When Ba3Mg6CuAg2In3 (Fmm2) is calculated with PBEsol (remark: doubtful: the cell and its end members may not have kept one structure), the ΔH_mix relative to BaMg2AgIn (I4mm) and BaMg2CuIn (I4mm) is -0.445 meV per atom.